Simulation summary

r2SCAN gives TiNbC (#109) a DOS within ~0.4 eV of EF of 0.631 states/eV per atom.

PBEsol predicts that BaSrBi10 (#12) ([010], [100] shear strain component = +6.75%) has a DOS within ~0.4 eV of EF of 0.521 states/eV per atom and a shear stress τ of 0.745 GPa.